DFT results

ordered Rb0.5Li0.5Cl (P4/nmm) | vdW-DF-C09 (remark: doubtful: it includes the strain energy of another functional's geometry) | formation energy: -2.18 eV/atom
Cs2RbGaF6 (cesium rubidium gallium fluoride) (Fm-3m), point defect O_F, substituted fraction x = 1/18 | PBEsol | net spin moment of the cell: 1 μB | largest spin moment on one atom: 0.807 μB
PtPd3Au2 (P4/mmm), (101) surface, 13.6 Å film | r²SCAN+SOC | density of states within about 0.2 eV of the Fermi level: 1.126 states/eV per atom
In3GaP2As2 (P-4m2), Zn substituting for In (site 3 of 3), 1 in 12 | HSE06 | calculated widest gap near the Fermi level: 0.847 eV | calculated gap between filled and empty levels: 0.000 eV
AgCuAl2Te4 (silver copper aluminum telluride) (I-42m) | PBEsol | formation energy: -0.28 eV/atom
CaYPt4In2 (P-6m2), neutral Ca interstitial, 32-atom cell, from the pure elements | r²SCAN+SOC (remark: doubtful: it includes the strain energy of another functional's geometry) | formation energy: 0.50 eV
Sr-Au-In compound SrAu2In (R-3m), point defect Zn_In, substituted fraction x = 1/8 | PBEsol | density of states within about 0.4 eV of the Fermi level: 0.454 states/eV per atom
Ca-Ga-Al compound CaGaAl2 (Pnma) | PBEsol | lowest optical phonon at the zone centre (negative if imaginary): 66.76 cm⁻¹
TiNbGaC (P-6m2), neutral Ga vacancy (next to 6 Ga and 6 Ti), 32-atom cell | HSE06 | density of states within about 0.4 eV of the Fermi level: 0.303 states/eV per atom
Ba-Ga-Bi compound Ba5Ga2Bi5 (C2/m), (110) surface, 13.4 Å thin film | r2SCAN | surface energy: 0.51 J/m2
Cu3AuAg2In4Sn2 (Fmm2) | PET-OMAD-S (machine-learned potential) | formation energy: -0.01 eV/atom
CuAlSe2 (copper aluminum diselenide) (P42/m), (101) surface, 16.7 Å thin film | TASK | electron affinity: 2.85 eV
MnNiS4 (manganese nickel sulfide) (C2/m) | rev-vdW-DF2 | calculated band gap: 0.00 eV
alpha-RhBi2, (001) surface, 9.3 Å thin film | mBEEF | density of states within about 0.2 eV of the Fermi level: 0.606 states/eV per atom
Hf-Cu-Al compound HfCuAl5 (P4/mmm), neutral point defect B_i, relative to the pure elements, supercell of 28 atoms | optB88-vdW (remark: doubtful: it includes the strain energy of another functional's geometry) | formation energy: 1.12 eV
HfZrCS (P-3m1), point defect Br_S, substituted fraction x = 1/8 | PET-MAD-S 1.6 (machine-learned potential) | substitution energy: 2.13 eV
gallium-III, (110) surface, 9.9 Å thin film | HSE12s | calculated band gap: 0.00 eV [expt.: bulk Ga (phase not stated): band gap = 0 eV (a metal, no gap)]
Ba3Sr2Pd (Immm), (100) surface, 8.7 Å film | r2SCAN | density of states within about 0.2 eV of the Fermi level: 0.988 states/eV per atom
TaSiC2 (Cm), point defect P_C (site 5 of 8), substituted fraction x = 1/24 | r2SCAN | substitution energy: 1.18 eV
VW2Si6 (vanadium tungsten silicide) (C222) | optB88-vdW | density of states within about 0.2 eV of the Fermi level: 0.281 states/eV per atom
Hg2Zn3S3Se2 (R3m), neutral Zn vacancy (site 1 of 3), 40-atom cell, from the pure elements | optPBE-vdW (remark: doubtful) | formation energy: 2.23 eV
MnAl (manganese aluminum), (100) slab, thickness ≈ 8 Å, indices referred to the ordered cell, In substituted for the outermost Al | MS-PBEl | density of states within about 0.2 eV of the Fermi level: 0.753 states/eV per atom | spin polarisation near the Fermi level: -38.98 % | largest spin moment on one atom: 2.977 μB
M-type lutetium tantalate | RS-DDH | calculated widest gap near the Fermi level: 6.047 eV | calculated gap between filled and empty levels: 6.047 eV
ordered In0.25Al0.75P0.5As0.5 (P-4m2), neutral point defect Va_Al (next to 4 P), cell size N_atoms = 32 | sX-LDA (remark: doubtful: the moment doesn't fit the electron count, so bands are partly filled on this k-mesh) | calculated widest gap near the Fermi level: 1.179 eV | calculated gap between filled and empty levels: 0.000 eV | net spin moment of the cell: 0.745 μB | largest spin moment on one atom: 0.124 μB